Computed values

r2SCAN+rVV10 shifted to the HSE06 gap run on FrH2Cl [Pmmn, No. 59] finished: photon energy hν at the 1 per micron onset of direct absorption = 6.46 eV, theoretical absorption onset energy minus bandgap = 0.24 eV, photon energy hν at the 10 per micron onset of direct absorption = 6.77 eV, α_dir(589 nm) = 0.00 per μm, ideal solar cell efficiency η (thickness L = 0.5 μm, direct absorption) = 0.0 %
r2SCAN shifted to the HSE06 gap run on monoclinic Lu4Al2O9 finished: photon energy hν at the 1 per micron onset of direct absorption = 5.83 eV, theoretical absorption onset energy minus bandgap = 0.05 eV, photon energy hν at the 10 per micron onset of direct absorption = 6.93 eV, α_dir(589 nm) = 0.00 per μm, ideal solar cell efficiency η (thickness L = 0.5 μm, direct absorption) = 0.0 %
r2SCAN shifted to the HSE06 gap run on InGe2TaO8 [I-4m2, No. 119] finished: photon energy hν at the 1 per micron onset of direct absorption = 5.56 eV, theoretical absorption onset energy minus bandgap = 0.31 eV, photon energy hν at the 10 per micron onset of direct absorption = 5.93 eV, α_dir(589 nm) = 0.00 per μm, ideal solar cell efficiency η (thickness L = 0.5 μm, direct absorption) = 0.0 %
r2SCAN shifted to the HSE06 gap run on Li2PdF6 [P42/mnm, No. 136] finished: photon energy hν at the 1 per micron onset of direct absorption = 4.49 eV, theoretical absorption onset energy minus bandgap = 0.21 eV, photon energy hν at the 10 per micron onset of direct absorption = 4.64 eV, α_dir(589 nm) = 0.00 per μm, ideal solar cell efficiency η (thickness L = 0.5 μm, direct absorption) = 0.0 %
r2SCAN+rVV10 shifted to the HSE06 gap run on CaAgPaS4 [Imma] finished: photon energy hν at the 1 per micron onset of direct absorption = 2.83 eV, theoretical absorption onset energy minus bandgap = 0.10 eV, photon energy hν at the 10 per micron onset of direct absorption = 3.03 eV, α_dir(589 nm) = 0.00 per μm, ideal solar cell efficiency η (thickness L = 0.5 μm, direct absorption) = 6.5 %
r2SCAN shifted to the HSE06 gap run on SrHf7O15 [P-1, No. 2] finished: photon energy hν at the 1 per micron onset of direct absorption = 6.11 eV, theoretical absorption onset energy minus bandgap = 0.23 eV, photon energy hν at the 10 per micron onset of direct absorption = 6.48 eV, α_dir(589 nm) = 0.00 per μm, ideal solar cell efficiency η (thickness L = 0.5 μm, direct absorption) = 0.0 %
r2SCAN+rVV10 shifted to the HSE06 gap run on C13H14F2N6O2 [P-1, No. 2] finished: photon energy hν at the 1 per micron onset of direct absorption = 5.36 eV, theoretical absorption onset energy minus bandgap = 0.02 eV, photon energy hν at the 10 per micron onset of direct absorption = 5.42 eV, α_dir(589 nm) = 0.00 per μm, ideal solar cell efficiency η (thickness L = 0.5 μm, direct absorption) = 0.0 %
r2SCAN+U shifted to the HSE06 gap run on YCrGeO5 [Pbam, No. 55] finished: photon energy hν at the 1 per micron onset of direct absorption = 5.03 eV, theoretical absorption onset energy minus bandgap = 0.26 eV, photon energy hν at the 10 per micron onset of direct absorption = 5.40 eV, α_dir(589 nm) = 0.00 per μm, ideal solar cell efficiency η (thickness L = 0.5 μm, direct absorption) = 0.0 %
r2SCAN+U+rVV10 shifted to the HSE06 gap run on TlPbCoCl5 [C2/c, No. 15] finished: photon energy hν at the 1 per micron onset of direct absorption = 4.16 eV, theoretical absorption onset energy minus bandgap = 0.04 eV, photon energy hν at the 10 per micron onset of direct absorption = 4.27 eV, α_dir(589 nm) = 0.00 per μm, ideal solar cell efficiency η (thickness L = 0.5 μm, direct absorption) = 0.0 %
r2SCAN shifted to the HSE06 gap run on Fr2MgH4 [I4/mmm] finished: photon energy hν at the 1 per micron onset of direct absorption = 3.94 eV, theoretical absorption onset energy minus bandgap = 0.27 eV, photon energy hν at the 10 per micron onset of direct absorption = 4.50 eV, α_dir(589 nm) = 0.00 per μm, ideal solar cell efficiency η (thickness L = 0.5 μm, direct absorption) = 0.1 %
r2SCAN shifted to the HSE06 gap with spin–orbit coupling run on RbPaO2S [P4mm, No. 99] finished: photon energy hν at the 1 per micron onset of direct absorption = 3.20 eV, theoretical absorption onset energy minus bandgap = 0.20 eV, photon energy hν at the 10 per micron onset of direct absorption = 3.58 eV, α_dir(589 nm) = 0.00 per μm, ideal solar cell efficiency η (thickness L = 0.5 μm, direct absorption) = 2.5 %
r2SCAN shifted to the HSE06 gap with spin–orbit coupling run on PaF5 [I4/m] finished: photon energy hν at the 1 per micron onset of direct absorption = 6.38 eV, theoretical absorption onset energy minus bandgap = 0.19 eV, photon energy hν at the 10 per micron onset of direct absorption = 7.50 eV, α_dir(589 nm) = 0.00 per μm, ideal solar cell efficiency η (thickness L = 0.5 μm, direct absorption) = 0.0 %
r2SCAN+rVV10 shifted to the HSE06 gap run on C12H6Br4 [C2/c, No. 15] finished: photon energy hν at the 1 per micron onset of direct absorption = 4.05 eV, theoretical absorption onset energy minus bandgap = 0.07 eV, photon energy hν at the 10 per micron onset of direct absorption = 4.20 eV, α_dir(589 nm) = 0.00 per μm, ideal solar cell efficiency η (thickness L = 0.5 μm, direct absorption) = 0.0 %
r2SCAN+rVV10 shifted to the HSE06 gap run on K3SiSe3 [C2/m] finished: photon energy hν at the 1 per micron onset of direct absorption = 3.77 eV, theoretical absorption onset energy minus bandgap = 0.11 eV, photon energy hν at the 10 per micron onset of direct absorption = 4.13 eV, α_dir(589 nm) = 0.00 per μm, ideal solar cell efficiency η (thickness L = 0.5 μm, direct absorption) = 0.3 %
r2SCAN+rVV10 shifted to the HSE06 gap run on C12H13IN2O4 [P21, No. 4] finished: photon energy hν at the 1 per micron onset of direct absorption = 3.93 eV, theoretical absorption onset energy minus bandgap = 0.39 eV, photon energy hν at the 10 per micron onset of direct absorption = 4.13 eV, α_dir(589 nm) = 0.00 per μm, ideal solar cell efficiency η (thickness L = 0.5 μm, direct absorption) = 0.0 %
r2SCAN+U shifted to the HSE06 gap run on Sr2GaUO6 [P21/c, No. 14] finished: photon energy hν at the 1 per micron onset of direct absorption = 5.48 eV, theoretical absorption onset energy minus bandgap = 1.46 eV, photon energy hν at the 10 per micron onset of direct absorption = 5.66 eV, α_dir(589 nm) = 0.00 per μm, ideal solar cell efficiency η (thickness L = 0.5 μm, direct absorption) = 0.0 %
r2SCAN+rVV10 shifted to the HSE06 gap run on KNpSn2Cl8 [P-1, No. 2] finished: photon energy hν at the 1 per micron onset of direct absorption = 3.92 eV, theoretical absorption onset energy minus bandgap = 0.61 eV, photon energy hν at the 10 per micron onset of direct absorption = 4.99 eV, α_dir(589 nm) = 0.00 per μm, ideal solar cell efficiency η (thickness L = 0.5 μm, direct absorption) = 0.7 %
r2SCAN+rVV10 shifted to the HSE06 gap run on C15H10ClFO2S [P-1, No. 2] finished: photon energy hν at the 1 per micron onset of direct absorption = 3.55 eV, theoretical absorption onset energy minus bandgap = 0.19 eV, photon energy hν at the 10 per micron onset of direct absorption = 3.61 eV, α_dir(589 nm) = 0.00 per μm, ideal solar cell efficiency η (thickness L = 0.5 μm, direct absorption) = 1.3 %
r2SCAN shifted to the HSE06 gap run on BaGeF6 [R-3m, No. 166] finished: photon energy hν at the 1 per micron onset of direct absorption = 9.18 eV, theoretical absorption onset energy minus bandgap = 0.61 eV, photon energy hν at the 10 per micron onset of direct absorption = 9.67 eV, α_dir(589 nm) = 0.00 per μm, ideal solar cell efficiency η (thickness L = 0.5 μm, direct absorption) = 0.0 %
r2SCAN shifted to the HSE06 gap with spin–orbit coupling run on CsTl2SrCl5 [Immm, No. 71] finished: photon energy hν at the 1 per micron onset of direct absorption = 4.65 eV, theoretical absorption onset energy minus bandgap = 0.01 eV, photon energy hν at the 10 per micron onset of direct absorption = 4.89 eV, α_dir(589 nm) = 0.00 per μm, ideal solar cell efficiency η (thickness L = 0.5 μm, direct absorption) = 0.0 %
r2SCAN+rVV10 shifted to the HSE06 gap run on C15H21BrO2 [P21] finished: photon energy hν at the 1 per micron onset of direct absorption = 5.05 eV, theoretical absorption onset energy minus bandgap = 0.03 eV, photon energy hν at the 10 per micron onset of direct absorption = 5.08 eV, α_dir(589 nm) = 0.00 per μm, ideal solar cell efficiency η (thickness L = 0.5 μm, direct absorption) = 0.0 %
r2SCAN shifted to the HSE06 gap run on Li5SbO5 [C2/m] finished: photon energy hν at the 1 per micron onset of direct absorption = 5.66 eV, theoretical absorption onset energy minus bandgap = 0.70 eV, photon energy hν at the 10 per micron onset of direct absorption = 5.99 eV, α_dir(589 nm) = 0.00 per μm, ideal solar cell efficiency η (thickness L = 0.5 μm, direct absorption) = 0.0 %
r2SCAN+rVV10 shifted to the HSE06 gap run on C7H7BrN2S [P-1] finished: photon energy hν at the 1 per micron onset of direct absorption = 4.42 eV, theoretical absorption onset energy minus bandgap = 0.09 eV, photon energy hν at the 10 per micron onset of direct absorption = 4.49 eV, α_dir(589 nm) = 0.00 per μm, ideal solar cell efficiency η (thickness L = 0.5 μm, direct absorption) = 0.0 %
r2SCAN shifted to the HSE06 gap run on Sr2ScGaO5 [Cmc21] finished: photon energy hν at the 1 per micron onset of direct absorption = 5.11 eV, theoretical absorption onset energy minus bandgap = 0.18 eV, photon energy hν at the 10 per micron onset of direct absorption = 6.02 eV, α_dir(589 nm) = 0.00 per μm, ideal solar cell efficiency η (thickness L = 0.5 μm, direct absorption) = 0.0 %
r2SCAN shifted to the HSE06 gap run on Cs8ZrMo6O24 [C2/m, No. 12] finished: photon energy hν at the 1 per micron onset of direct absorption = 5.47 eV, theoretical absorption onset energy minus bandgap = 0.01 eV, photon energy hν at the 10 per micron onset of direct absorption = 5.76 eV, α_dir(589 nm) = 0.00 per μm, ideal solar cell efficiency η (thickness L = 0.5 μm, direct absorption) = 0.0 %
r2SCAN shifted to the HSE06 gap run on Lu3TaO7 [P-1, No. 2] finished: photon energy hν at the 1 per micron onset of direct absorption = 5.35 eV, theoretical absorption onset energy minus bandgap = 0.26 eV, photon energy hν at the 10 per micron onset of direct absorption = 5.89 eV, α_dir(589 nm) = 0.00 per μm, ideal solar cell efficiency η (thickness L = 0.5 μm, direct absorption) = 0.0 %
r2SCAN shifted to the HSE06 gap run on Rb2KNbOF5 [I4mm] finished: photon energy hν at the 1 per micron onset of direct absorption = 6.87 eV, theoretical absorption onset energy minus bandgap = 3.99 eV, photon energy hν at the 10 per micron onset of direct absorption = 7.60 eV, α_dir(589 nm) = 0.00 per μm, ideal solar cell efficiency η (thickness L = 0.5 μm, direct absorption) = 0.4 %
r2SCAN shifted to the HSE06 gap run on CeMg2TiN4 [Pmn21] finished: photon energy hν at the 1 per micron onset of direct absorption = 2.93 eV, theoretical absorption onset energy minus bandgap = 0.17 eV, photon energy hν at the 10 per micron onset of direct absorption = 3.07 eV, α_dir(589 nm) = 0.00 per μm, ideal solar cell efficiency η (thickness L = 0.5 μm, direct absorption) = 5.4 %
r2SCAN shifted to the HSE06 gap run on Rb2BeF4 [Pnma, No. 62] finished: photon energy hν at the 1 per micron onset of direct absorption = 9.53 eV, theoretical absorption onset energy minus bandgap = 0.35 eV, photon energy hν at the 10 per micron onset of direct absorption = 10.24 eV, α_dir(589 nm) = 0.00 per μm, ideal solar cell efficiency η (thickness L = 0.5 μm, direct absorption) = 0.0 %
r2SCAN shifted to the HSE06 gap run on Cs6Bi4O9 [P-1, No. 2] finished: photon energy hν at the 1 per micron onset of direct absorption = 3.60 eV, theoretical absorption onset energy minus bandgap = 0.11 eV, photon energy hν at the 10 per micron onset of direct absorption = 4.24 eV, α_dir(589 nm) = 0.00 per μm, ideal solar cell efficiency η (thickness L = 0.5 μm, direct absorption) = 1.0 %
r2SCAN shifted to the HSE06 gap run on BaGeO3 [P-1, No. 2] finished: photon energy hν at the 1 per micron onset of direct absorption = 5.52 eV, theoretical absorption onset energy minus bandgap = 0.28 eV, photon energy hν at the 10 per micron onset of direct absorption = 6.41 eV, α_dir(589 nm) = 0.00 per μm, ideal solar cell efficiency η (thickness L = 0.5 μm, direct absorption) = 0.0 %
r2SCAN+rVV10 shifted to the HSE06 gap run on IF3 [Pnma, No. 62] finished: photon energy hν at the 1 per micron onset of direct absorption = 3.75 eV, theoretical absorption onset energy minus bandgap = 0.16 eV, photon energy hν at the 10 per micron onset of direct absorption = 4.10 eV, α_dir(589 nm) = 0.00 per μm, ideal solar cell efficiency η (thickness L = 0.5 μm, direct absorption) = 0.4 %